* amorphous phase of In-Ga-Zn-O with 3:1:1 cation stoichiometry, Zn atom (bonded to 4 O at 1.87 to 1.98 Å), pristine, quenched model 8: r²SCAN with semicore states (remark: such values missed their lab check; a learned potential made the glass) ⁶⁷Zn C_Q -16.4 MHz
* 4H-SiC(0001), with one OH on each top Si atom, band of the O-H stretch of hydrogen-bonded OH bonded to Si (the 3rd highest in wavenumber of 3 such; one mode per cell) at the reacting site after the step O-H* + HfCl4 → O-HfCl3* + HCl, 1.0 nm² cell: r²SCAN+rVV10 (remark: an idealized termination; the product may have lower forms) mean bond length ⟨r⟩ of the stretching bonds 0.978 angstrom, Cartesian force constant of the bonded pair projected onto the bond axis 40.6 eV/Å², hydrogen-bonding distance r(H···Cl) 2.09 angstrom
* cubic cobalt silicide CoSi in P213, brittle cleavage parallel to the (110) crystallographic plane, B20-type structure, d = 0.39 Å across the cleaved interlayer, both faces ending in Si: r²SCAN+rVV10 on r²SCAN geometries (remark: not checked against measurements; r2SCAN probably overstates the clean faces' magnetism) relaxed work of separation W_sep in the 1×1 surface cell (both surfaces combined) 4.79 J/m², unrelaxed work of separation (both surfaces combined) 4.99 J/m², peak cohesive stress in unrelaxed cleavage, approximated by the stress at r2SCAN's peak-stress opening 40.4 GPa
* amorphous In-Zn oxide (In:Zn = 1:2), In atom (bonded to 4 O; to 6 O without the defect; 2.81 Å from the defect) at interstitial H (charge -1; as H on metal; nearest metals Zn at 1.7 Å, In at 2.0 Å, Zn at 2.7 Å, In at 2.8 Å and Zn at 2.9 Å): LAK on r²SCAN geometries (remark: such values missed their lab check, which had only other elements; a learned potential made the glass; usually not the lowest form at this charge; includes a lasting rearrangement of the glass) nuclear quadrupole interaction constant C_Q(¹¹⁵In) -417 MHz
* low-density amorphous InGaZnO4 (mass density 5.24 g/cm³) containing an H_i defect, number of atoms: 168, sample index: 8: DD-PBE0 + transition-state theory with r²SCAN prefactors (remark: a learned potential made the glass; the activation energy is too high, to judge by measurements) log10 diffusion coefficient (cm²/s) of the defect with charge +1 at T = 100 °C -20.2, log10 diffusion coefficient (cm²/s) of the defect with charge +1 at T = 200 °C -16.3, log10 diffusion coefficient (cm²/s) of the defect with charge +1 at T = 300 °C -13.8, log10 diffusion coefficient (cm²/s) of the defect with charge +1 at T = 400 °C -12.1
* hexagonal aluminum nitride AlN in P63mc, knocked-on aluminum atom, WZ, 4 bonds to N, 192-atom cell, 0 K, knock-on ≈3° off [10-10], 59° from head-on with a bonded atom, impact parameter b = 0.5 Å to N 3.6 Å ahead, E_PKA = 97.2 eV, single run: RPBE on r²SCAN geometries (remark: not checked against measurements) total formation energy of the relaxed residual defects 11.12 eV
* O-doped AlSb (F-43m, 2.7×10²⁰ cm⁻³, 1.56% of Sb sites substituted), supercell with periodic neutral dopants, lattice constants from r2SCAN+rVV10 for the undoped host, 3m site, no spin-orbit: r²SCAN (remark: not checked against measurements) calculated mean position of the lowest impurity band in the majority spin channel within the gap above E_VBM 0.27 eV, calculated onset of the lowest majority-spin impurity band in the gap relative to E_VBM 0.06 eV, calculated top of the lowest majority-spin impurity band in the gap above the valence band edge 0.33 eV, occupancy f of the lowest majority-spin impurity band (IB) in the gap 100 %, O character of the lowest majority spin in-gap impurity band 6 %, O-neighbor fraction of the lowest majority-spin IB in the gap 24 %
* wurtzite AlN co-doped with 25% Mg and 25% Hf on the cation sublattice, with the dopants filling adjacent basal planes one after another, unstrained Al24Mg12Hf12N48 supercell: r²SCAN+rVV10 effective number of nearest neighbors of Mg 3.9, mean Mg bond length 2.041 angstrom, effective number of nearest neighbors of Hf 3.9, mean Hf bond length 2.019 angstrom, effective number of nearest neighbors of Al 3.9, mean Al bond length 1.933 angstrom
* clean C54 TiSi2(001) surface, surface Ti atom (bonded to 10 Si, and to C of the adsorbate; 2.1 Å below the adsorbate-free surface's top heavy atom) beside reacted CF (split into C (on Si and Ti) and F (on Ti)), θ = 0.64 nm⁻²: RPBE ΔSCF on r²SCAN+rVV10 geometries (remark: its lab check passed, but had no case like this; the thin slab distorts; the surface is metastable, as it has a lower form; its calibration, in a metal, may not carry over; other products may be lower) Ti 2p3/2 core-level binding energy relative to EF (calibrated against one experimental peak) 453.72 eV
* unmodified copper (100), ordered monolayer of the sulfonic acid C4H10O3S (R-SO3H → RSO3* + ½ H2, R = butyl), 2-molecule cell, 4.51 molecules/nm²: optB88-vdW on rev-vdW-DF2 geometries (remark: not checked against measurements) per-molecule reaction energy ΔEr (from the uncoated surface and gaseous reactant, ΔEr < 0 favorable) -1.89 eV
* P on N's site beside a vacancy of N in free-standing monolayer h-BN: rev-vdW-DF2 preferred charge state when the Fermi level lies at the middle of the band gap 0.00 e
* Si3Ge (P-4m2) with P on 0.521% of the Si sites (1.9×10²⁰ cm⁻³), ordered alloy, periodic array of neutral dopants, site beside 4 Si, at the undoped r2SCAN lattice, site symmetry -42m, no spin-orbit coupling: LAK on r²SCAN geometries (remark: the same calculation in HSE06 missed its lab check; another form is close in energy, and other methods may prefer it) optical effective mass for the same electron doping modeled by a rigid Fermi-level shift in the undoped host 0.443 m_e, bare plasma energy for the same number of electrons in the rigid bands of the undoped host 0.766 eV
* ferroelectric orthorhombic HfO2, O_i–Si_Hf complex, charge +1, spin 1/2, about C1 symmetry, nucleus: O with 1 Si at 1.89 Å and 2 Hf at 2.09 to 2.17 Å, 2.39 Å from the atom with the most spin: HSE06 (remark: the electron may be partly the host's own) site-projected net spin of p character (PAW sphere) 0.038 electrons
* Al2O3 on InGa3Zn2O8 (both amorphous), Al atom (bonded to 4 O at 1.74 to 1.81 Å; 2.2 Å from the defect's centre; 0.2 Å into the amorphous InGa3Zn2O8 from the interface) at an O vacancy (charge +2; 0.2 Å into the amorphous InGa3Zn2O8 from the interface) in a stack: HSE06 ΔSCF (remark: atoms' shifts narrowly missed their lab check; one small model of the interface; includes a wider rearrangement of the stack; the frozen core made Al's shifts 12% off in test molecules; includes this model's interface dipole) Al 2p BE shift (reference: mean peak position inside the amorphous Al2O3, defect absent) 0.31 eV
* α-quartz GeO2 in P3121, B on Ge's site, net spin 1 μB at charge 0 and 0 μB at charge -1: r²SCAN (remark: such energies were too low in their lab check) vertical luminescence energy for conduction-band electron capture, initial defect charge 0 0.95 eV, vertical photoionization energy for electron emission from charge state -1 3.69 eV, vertical emission energy for radiative capture of a hole by the defect in charge state -1 0.53 eV, vertical optical ionization energy, hole to the valence band, initial charge state 0 3.27 eV
* orthorhombic nickel silicide NiSi in Pnma, randomly distributed substitutional S on Si sites, 6.2 defects per 100 lattice sites, i.e. 12% of the Si sublattice: GGA-PBEsol density of states at the Fermi level 0.36 states/(eV atom)
* amorphous phase of In-Ga-Zn-O with 3:2:1 cation stoichiometry, In atom (bonded to 5 O; 3.85 Å from the defect) at an O vacancy (charge 0; the missing O was bonded to 2 In, 1 Ga and 1 Zn; nearest metals Ga at 1.5 Å, In at 2.1 Å, In at 2.6 Å, Zn at 2.9 Å and Zn at 3.0 Å): r²SCAN (remark: such values missed their lab check, which had only other elements; a learned potential made the glass) nuclear quadrupole interaction constant C_Q(¹¹⁵In) 189 MHz, ηQ 0.70
* cubic AlAs, Si_Al–O_As complex, ground-state structure at each charge state q: DD-r²SCAN (remark: the pair may not be bound; not checked against measurements) algebraically smallest eigenvalue of Pij, the elastic dipole tensor, in the +2 charge state with EF at the valence-band edge (positive if the crystal expands) -11.3 eV, middle of the three eigenvalues of the elastic dipole P, charge state q = +2, Fermi level pinned at the VBM, P > 0 for expansion -0.1 eV, largest elastic dipole eigenvalue at charge +2, Fermi energy at the valence-band maximum (positive if the lattice expands) 0.8 eV
* amorphous indium-gallium oxide (1:5 In:Ga), O atom (bonded to 1 In and 2 Ga; 3.52 Å from the defect) at interstitial H (charge -1; as H on metal; nearest metals Ga at 1.5 Å, Ga at 2.6 Å, Ga at 2.7 Å, In at 2.8 Å and Ga at 3.1 Å): r²SCAN (remark: not checked against measurements; a learned potential made the glass; usually not the lowest form at this charge; includes a lasting rearrangement of the glass; without the cell's charged background, about 0.2 eV higher per unit of positive charge; with the core hole its sign may differ) initial-state contribution to the O 1s binding energy shift from the average over O atoms in the defect-free film -0.46 eV, initial-state O 1s core-level binding energy shift relative to the same atom in the defect-free structure 0.19 eV
* unmodified silver (111), ordered monolayer of the phosphonic acid C6H2F5O3P (R-PO(OH)2 → RPO3H* + ½ H2, R = pentafluorophenyl), 1-molecule cell, 2.78 molecules/nm²: rev-vdW-DF2 (remark: this kind of calculation missed its lab check) film thickness from the topmost atom of the uncoated substrate to the topmost atom of the monolayer, ignoring hydrogen 7.8 angstrom
* (0001) face of hexagonal-phase La2O3 after hydroxylation, with OH at an areal density of 10.0 nm⁻², surface O atom (bonded to 3 La, and to Mo of the adsorbate; 0.3 Å below the adsorbate-free surface's top heavy atom) beside intact adsorbed MoF6, θ = 0.83 nm⁻²: r²SCAN ΔSCF on r²SCAN+rVV10 geometries (remark: its lab check passed, but had no case like this; one of several forms of this termination; the surface is metastable, as it has a lower form; a bond of the surface opens; a little less sure, as it converged slowly) EB(O 1s) (adsorbate-free surface E_vac = 0, calibrated to one experimental line) 535.25 eV
* O vacancy with added H near the amorphous Al2O3/amorphous SiO2 interface, 1.2 Å deep in a-Al2O3, measured from interface 2: r²SCAN (remark: one site in one model; a lower structure may be missing; not checked against measurements) binding energy of H relative to a free H atom (positive if bound), Fermi level at midgap of amorphous Al2O3 2.97 eV
* gas-phase dissociative electron attachment e⁻ + Nb(tBu)Cl4 → NbCl4 + tBu⁻: PBE0-D3(BJ)//ωB97X-D3(BJ) (remark: not checked against measurements) thermochemical onset at 0 K 1.34 eV
* O-vacancy defect near the interface between HfO2 and Si(001), 1.1 Å into the amorphous HfO2 from interface 1, the upper (001) face of Si against HfO2, total charge 0, reaction: the O vacancy + H2 → 2 H on its cations: r²SCAN + harmonic transition-state theory (remark: one path at one site in one model; the bonds that change differ from those named; more than one step, with one saddle converged; the reactants have a lower arrangement; only H's modes are counted; no tunnelling; not checked against measurements) hydrogen/deuterium rate ratio of the forward reaction at 125 °C 2.6, hydrogen/deuterium rate ratio of the forward reaction at 400 °C 2.2
* gaseous YH(tBu)2, name: bis(tert-butyl)hydridoyttrium: binary-encounter-Bethe (BEB) theory on G0W0 levels//ωB97X-D3(BJ) (remark: not checked against measurements) total ionisation cross section σ_ion for 8 eV electrons 0.258 Å², total ionisation cross section σ_ion for 10 eV electrons 1.64 Å², total ionisation cross section σ_ion for 12 eV electrons 3.16 Å², total ionisation cross section σ_ion for 15 eV electrons 6.52 Å², total ionisation cross section σ_ion for 20 eV electrons 13.4 Å², total ionisation cross section σ_ion for 30 eV electrons 22.6 Å²
* gaseous Fe(allyl)2, name: bis(allyl)iron: binary-encounter-Bethe (BEB) theory on Hartree-Fock orbitals with an ωB97M-V threshold (remark: not checked against measurements) total ionisation cross section σ_ion for 8 eV electrons 0.0451 Å², total ionisation cross section σ_ion for 10 eV electrons 0.635 Å²
* Nb(110) + 19.6 S/nm² (adsorbed on the bare surface), reaction 1/2 S2(g) → S(surface), surface unit cell of 0.92 nm²: RPBE//r²SCAN+rVV10 (remark: r2SCAN+rVV10 missed its lab check; a rebuilt layer, which a real surface needn't reach) mean reaction energy between zero coverage and this coverage -2.54 eV, incremental reaction energy, averaged from 13.0 per nm² up to this coverage -2.09 eV
* an O vacancy with added F near the interface of amorphous ZrO2 on amorphous Al2O3, 1.9 Å into the amorphous Al2O3 from interface 1: r²SCAN (remark: one site in one model; includes a wider rearrangement of the stack; not checked against measurements) F binding energy at fixed charge state q = +1 (free-atom reference, positive = bound) 7.71 eV, energy gain on capture of a free F atom (positive if bound), Fermi level at the a-ZrO2 conduction band minimum 6.17 eV
* the reaction Ir(C2H4)2(Cp)* → Ir(C2H4)(Cp)* + C2H4* on Ir(211) precovered with 7.7 NH per nm², 1.82 nm² cell: harmonic transition-state theory on optB88-vdW//rev-vdW-DF2 (remark: the same calculation in rev-vdW-DF2 missed its lab check on clean surfaces' barriers; an adsorbate's ring lies on the surface, and has nearly left its metal; the barrier may be too high, as the path starts above the reactants' lowest state; DFT didn't follow the whole path; may be too fast, as any rise to the separated fragments isn't counted) log10 kf(200 °C) in s⁻¹ 10.4, log10 kf(300 °C) in s⁻¹ 10.9, log10 kf(400 °C) in s⁻¹ 11.2
* hydrogenated amorphous silicon carbide (SiC:H) with 42% H (modelled as Si40C44H60), reaction Si-CH3 + HBr → Si-Br + CH4 of one molecule with one Si-CH3 bond, at one 1.87 Å bond picked for a low transition state, with the attacked Si bonded to 1 H and 3 C, and the leaving C to 3 H and 1 Si at angles of 107°, 112° and 114° to the bond: r²SCAN on r²SCAN+rVV10 geometries (remark: not checked against measurements; the glass is a bond-switching model) ΔE(free molecule + empty glass → pre-reaction complex) 0.40 eV
* B1 MgO, Ti_Mg–N_O complex, charge +2, spin 1/2, about C2v symmetry, nucleus: N with 1 Ti at 2.00 Å and 5 Mg at 2.18 to 2.25 Å, part of the defect and with the most spin: DD-PBE0 on HSE06 geometries ¹⁴N Fermi contact hyperfine constant 13.8 MHz, dipolar hyperfine coupling T of ¹⁴N (A∥ = A_iso + 2T) 35.1 MHz, e²Qq/h (¹⁴N) 6.37 MHz, N↑ − N↓ in the atom's Voronoi cell 0.784 electrons
* amorphous gallium-zinc oxide (1:1 Ga:Zn), Zn atom (bonded to 4 O; 3.65 Å from the defect) (the lower in coupling of 2 such) at interstitial H (charge +1; as a hydroxyl; nearest metals Ga at 2.4 Å, Zn at 2.4 Å, Ga at 3.0 Å, Zn at 3.1 Å and Zn at 3.5 Å): r²SCAN (remark: such values missed their lab check; a learned potential made the glass) ⁶⁷Zn C_Q -31.2 MHz, ηQ 0.77